compound; case; functional; remark; shortest edge of the pseudocubic cell [Å]; middle edge of the pseudocubic cell [Å]; longest edge of the pseudocubic cell [Å]
HfO2 in the orthorhombic Pbcn structure with 6.25% Sc and 6.25% V substitution on the cation sublattice; 0 GPa, Hf28Sc2V2O64 quasirandom supercell, single configuration; DFT-LDA; not checked against measurements; 4.854; 5.112; 5.620
non-polar orthorhombic (Pbcn) HfO2 with Al on 3.12% of the cation sites and H on 1.56% of the anion sites; stress-free, one quasi-random Hf31AlO63H cell; r²SCAN+rVV10; not checked against measurements; 4.897; 5.186; 5.695
polar orthorhombic (Pca21) HfO2 with Ti on 12.5% of the cation sites; clamped to the polar phase's (111) plane at +2% biaxial strain, in its own lowest orientation, one quasi-random Hf28Ti4O64 cell; DFT (PBEsol); not checked against measurements; 5.007; 5.045; 5.287
ZrO2 in the tetragonal P42/nmc structure with Y replacing 6.25% of the cations and Cl replacing 3.12% of the anions; 0 GPa, Zr30Y2O62Cl2 quasirandom supercell, single configuration; DFT-LDA; not checked against measurements; 5.085; 5.104; 5.179